DFT results

Calculations on SrMn2(P2O7)2 [P-1, No. 2] with r2SCAN+U yield a F_vib(50 K) of 93 meV atom⁻¹, a F_vib(100 K) of 92 meV atom⁻¹, a F_vib(200 K) of 84 meV atom⁻¹, a F_vib(298 K) of 70 meV atom⁻¹, a F_vib(600 K) of -3 meV atom⁻¹ and a F_vib(1000 K) of -151 meV atom⁻¹. With r²SCAN, we obtain for indium antimonate [Cmmm, No. 65] a F_vib(50 K) of 70 meV atom⁻¹, a F_vib(100 K) of 69 meV atom⁻¹, a F_vib(200 K) of 60 meV atom⁻¹, a F_vib(298 K) of 45 meV atom⁻¹, a F_vib(600 K) of -38 meV atom⁻¹ and a F_vib(1000 K) of -203 meV atom⁻¹. Calculations on HfNH [F-43m, No. 216] with r²SCAN yield a F_vib(50 K) of 115 meV atom⁻¹, a F_vib(100 K) of 113 meV atom⁻¹, a F_vib(200 K) of 105 meV atom⁻¹, a F_vib(298 K) of 92 meV atom⁻¹, a F_vib(600 K) of 24 meV atom⁻¹ and a F_vib(1000 K) of -114 meV atom⁻¹. With r²SCAN, we obtain for CuRuTeO6 [C2/c, No. 15] a F_vib(50 K) of 67 meV atom⁻¹, a F_vib(100 K) of 65 meV atom⁻¹, a F_vib(200 K) of 56 meV atom⁻¹, a F_vib(298 K) of 40 meV atom⁻¹, a F_vib(600 K) of -45 meV atom⁻¹ and a F_vib(1000 K) of -214 meV atom⁻¹. Calculations on ordered Mg0.5Zn0.5S [Pmc2_1, No. 26] with r²SCAN yield a F_vib(50 K) of 42 meV atom⁻¹, a F_vib(100 K) of 40 meV atom⁻¹, a F_vib(200 K) of 25 meV atom⁻¹, a F_vib(298 K) of 2 meV atom⁻¹, a F_vib(600 K) of -112 meV atom⁻¹ and a F_vib(1000 K) of -322 meV atom⁻¹. With r²SCAN, we obtain for BaCaP4O12 [P2_1/c, No. 14] a F_vib(50 K) of 94 meV atom⁻¹, a F_vib(100 K) of 92 meV atom⁻¹, a F_vib(200 K) of 83 meV atom⁻¹, a F_vib(298 K) of 68 meV atom⁻¹, a F_vib(600 K) of -9 meV atom⁻¹ and a F_vib(1000 K) of -162 meV atom⁻¹. Calculations on hafnium carbodiimide [Pbcn, No. 60] with r²SCAN yield a F_vib(50 K) of 113 meV atom⁻¹, a F_vib(100 K) of 111 meV atom⁻¹, a F_vib(200 K) of 102 meV atom⁻¹, a F_vib(298 K) of 86 meV atom⁻¹, a F_vib(600 K) of 8 meV atom⁻¹ and a F_vib(1000 K) of -144 meV atom⁻¹. With r²SCAN, we obtain for BaNd2PdO5 [P4/mbm, No. 127] a F_vib(50 K) of 50 meV atom⁻¹, a F_vib(100 K) of 47 meV atom⁻¹, a F_vib(200 K) of 33 meV atom⁻¹, a F_vib(298 K) of 11 meV atom⁻¹, a F_vib(600 K) of -99 meV atom⁻¹ and a F_vib(1000 K) of -300 meV atom⁻¹. Calculations on LaTiSbO6 [P312] with r²SCAN yield a F_vib(50 K) of 67 meV atom⁻¹, a F_vib(100 K) of 65 meV atom⁻¹, a F_vib(200 K) of 56 meV atom⁻¹, a F_vib(298 K) of 39 meV atom⁻¹, a F_vib(600 K) of -48 meV atom⁻¹ and a F_vib(1000 K) of -218 meV atom⁻¹. Calculations on BaP2 [P21/c] with r2SCAN+rVV10 yield a F_vib(50 K) of 34 meV atom⁻¹, a F_vib(100 K) of 29 meV atom⁻¹, a F_vib(200 K) of 8 meV atom⁻¹, a F_vib(298 K) of -23 meV atom⁻¹, a F_vib(600 K) of -161 meV atom⁻¹ and a F_vib(1000 K) of -403 meV atom⁻¹. Calculations on wolframite-type manganese(II) molybdate with r2SCAN+U yield a F_vib(50 K) of 69 meV atom⁻¹, a F_vib(100 K) of 68 meV atom⁻¹, a F_vib(200 K) of 59 meV atom⁻¹, a F_vib(298 K) of 43 meV atom⁻¹, a F_vib(600 K) of -41 meV atom⁻¹ and a F_vib(1000 K) of -207 meV atom⁻¹. With r²SCAN, we obtain for CuFeCr4Se4S4 [F-43m, No. 216] a F_vib(50 K) of 39 meV atom⁻¹, a F_vib(100 K) of 36 meV atom⁻¹, a F_vib(200 K) of 21 meV atom⁻¹, a F_vib(298 K) of -4 meV atom⁻¹, a F_vib(600 K) of -122 meV atom⁻¹ and a F_vib(1000 K) of -337 meV atom⁻¹. With r²SCAN, we obtain for MgCd2S3 [Imm2, No. 44] a F_vib(50 K) of 36 meV atom⁻¹, a F_vib(100 K) of 32 meV atom⁻¹, a F_vib(200 K) of 13 meV atom⁻¹, a F_vib(298 K) of -16 meV atom⁻¹, a F_vib(600 K) of -146 meV atom⁻¹ and a F_vib(1000 K) of -378 meV atom⁻¹. With r2SCAN+U+rVV10, we obtain for Mn5CrO12 [C2/m, No. 12] a F_vib(50 K) of 82 meV atom⁻¹, a F_vib(100 K) of 81 meV atom⁻¹, a F_vib(200 K) of 76 meV atom⁻¹, a F_vib(298 K) of 65 meV atom⁻¹, a F_vib(600 K) of -1 meV atom⁻¹ and a F_vib(1000 K) of -143 meV atom⁻¹. Calculations on Sr2BiIn3O8 [R3m, No. 160] with r²SCAN yield a F_vib(50 K) of 52 meV atom⁻¹, a F_vib(100 K) of 49 meV atom⁻¹, a F_vib(200 K) of 37 meV atom⁻¹, a F_vib(298 K) of 15 meV atom⁻¹, a F_vib(600 K) of -89 meV atom⁻¹ and a F_vib(1000 K) of -284 meV atom⁻¹. Calculations on Fe2Ge3O8 [C2/m, No. 12] with r2SCAN+U yield a F_vib(50 K) of 75 meV atom⁻¹, a F_vib(100 K) of 74 meV atom⁻¹, a F_vib(200 K) of 67 meV atom⁻¹, a F_vib(298 K) of 54 meV atom⁻¹, a F_vib(600 K) of -21 meV atom⁻¹ and a F_vib(1000 K) of -175 meV atom⁻¹. Calculations on Sr3EuRhO6 [R-3c, No. 167] with r²SCAN yield a F_vib(50 K) of 51 meV atom⁻¹, a F_vib(100 K) of 49 meV atom⁻¹, a F_vib(200 K) of 38 meV atom⁻¹, a F_vib(298 K) of 17 meV atom⁻¹, a F_vib(600 K) of -84 meV atom⁻¹ and a F_vib(1000 K) of -276 meV atom⁻¹. With r2SCAN+U, we obtain for CoPtF6 [R-3] a F_vib(50 K) of 56 meV atom⁻¹, a F_vib(100 K) of 54 meV atom⁻¹, a F_vib(200 K) of 43 meV atom⁻¹, a F_vib(298 K) of 23 meV atom⁻¹, a F_vib(600 K) of -75 meV atom⁻¹ and a F_vib(1000 K) of -262 meV atom⁻¹. Calculations on Ba2SrCaTe4 [P2/m, No. 10] with r2SCAN+rVV10 yield a F_vib(50 K) of 16 meV atom⁻¹, a F_vib(100 K) of 9 meV atom⁻¹, a F_vib(200 K) of -22 meV atom⁻¹, a F_vib(298 K) of -65 meV atom⁻¹, a F_vib(600 K) of -239 meV atom⁻¹ and a F_vib(1000 K) of -532 meV atom⁻¹. Calculations on CaBi2F12 [P-1, No. 2] with r2SCAN+rVV10 yield a F_vib(50 K) of 48 meV atom⁻¹, a F_vib(100 K) of 44 meV atom⁻¹, a F_vib(200 K) of 28 meV atom⁻¹, a F_vib(298 K) of 2 meV atom⁻¹, a F_vib(600 K) of -115 meV atom⁻¹ and a F_vib(1000 K) of -328 meV atom⁻¹. Calculations on Ba5(BO3)3F [Pnma, No. 62] with r²SCAN yield a F_vib(50 K) of 74 meV atom⁻¹, a F_vib(100 K) of 71 meV atom⁻¹, a F_vib(200 K) of 57 meV atom⁻¹, a F_vib(298 K) of 35 meV atom⁻¹, a F_vib(600 K) of -66 meV atom⁻¹ and a F_vib(1000 K) of -253 meV atom⁻¹. With r2SCAN+rVV10, we obtain for MnHfSe4 [P2/m, No. 10] a F_vib(50 K) of 27 meV atom⁻¹, a F_vib(100 K) of 22 meV atom⁻¹, a F_vib(200 K) of 0.0 meV atom⁻¹, a F_vib(298 K) of -33 meV atom⁻¹, a F_vib(600 K) of -178 meV atom⁻¹ and a F_vib(1000 K) of -429 meV atom⁻¹. With r²SCAN, we obtain for Ti3P-type Ta3Si a F_vib(50 K) of 36 meV atom⁻¹, a F_vib(100 K) of 33 meV atom⁻¹, a F_vib(200 K) of 15 meV atom⁻¹, a F_vib(298 K) of -13 meV atom⁻¹, a F_vib(600 K) of -140 meV atom⁻¹ and a F_vib(1000 K) of -368 meV atom⁻¹. With r²SCAN, we obtain for Bi13O20 [I23, No. 197] a F_vib(50 K) of 45 meV atom⁻¹, a F_vib(100 K) of 41 meV atom⁻¹, a F_vib(200 K) of 23 meV atom⁻¹, a F_vib(298 K) of -3 meV atom⁻¹, a F_vib(600 K) of -125 meV atom⁻¹ and a F_vib(1000 K) of -345 meV atom⁻¹. With r²SCAN, we obtain for alpha-quartz SiO2 [P3221] a F_vib(50 K) of 105 meV atom⁻¹, a F_vib(100 K) of 104 meV atom⁻¹, a F_vib(200 K) of 98 meV atom⁻¹, a F_vib(298 K) of 87 meV atom⁻¹, a F_vib(600 K) of 23 meV atom⁻¹ and a F_vib(1000 K) of -111 meV atom⁻¹. Calculations on Ca3GeN3 [R-3, No. 148] with r²SCAN yield a F_vib(50 K) of 58 meV atom⁻¹, a F_vib(100 K) of 57 meV atom⁻¹, a F_vib(200 K) of 47 meV atom⁻¹, a F_vib(298 K) of 30 meV atom⁻¹, a F_vib(600 K) of -61 meV atom⁻¹ and a F_vib(1000 K) of -239 meV atom⁻¹. With r²SCAN, we obtain for Tm2Ni2Al [Immm, No. 71] a F_vib(50 K) of 27 meV atom⁻¹, a F_vib(100 K) of 22 meV atom⁻¹, a F_vib(200 K) of 1 meV atom⁻¹, a F_vib(298 K) of -32 meV atom⁻¹, a F_vib(600 K) of -177 meV atom⁻¹ and a F_vib(1000 K) of -427 meV atom⁻¹. With r²SCAN, we obtain for Y3MgO [Pm-3m, No. 221] a F_vib(50 K) of 34 meV atom⁻¹, a F_vib(100 K) of 31 meV atom⁻¹, a F_vib(200 K) of 14 meV atom⁻¹, a F_vib(298 K) of -14 meV atom⁻¹, a F_vib(600 K) of -141 meV atom⁻¹ and a F_vib(1000 K) of -369 meV atom⁻¹. With r²SCAN, we obtain for Rh2O3(III)-type diindium trioxide a F_vib(50 K) of 60 meV atom⁻¹, a F_vib(100 K) of 59 meV atom⁻¹, a F_vib(200 K) of 49 meV atom⁻¹, a F_vib(298 K) of 31 meV atom⁻¹, a F_vib(600 K) of -60 meV atom⁻¹ and a F_vib(1000 K) of -237 meV atom⁻¹. Calculations on RbZn2(BO3)Br2 [R32] with r²SCAN yield a F_vib(50 K) of 62 meV atom⁻¹, a F_vib(100 K) of 56 meV atom⁻¹, a F_vib(200 K) of 37 meV atom⁻¹, a F_vib(298 K) of 9 meV atom⁻¹, a F_vib(600 K) of -114 meV atom⁻¹ and a F_vib(1000 K) of -331 meV atom⁻¹. Calculations on AgFeO4 [P-1, No. 2] with r2SCAN+U yield a F_vib(50 K) of 64 meV atom⁻¹, a F_vib(100 K) of 62 meV atom⁻¹, a F_vib(200 K) of 51 meV atom⁻¹, a F_vib(298 K) of 33 meV atom⁻¹, a F_vib(600 K) of -59 meV atom⁻¹ and a F_vib(1000 K) of -237 meV atom⁻¹. Calculations on TlInS2-III [P63/mmc] with r²SCAN yield a F_vib(50 K) of 25 meV atom⁻¹, a F_vib(100 K) of 17 meV atom⁻¹, a F_vib(200 K) of -9 meV atom⁻¹, a F_vib(298 K) of -47 meV atom⁻¹, a F_vib(600 K) of -206 meV atom⁻¹ and a F_vib(1000 K) of -476 meV atom⁻¹.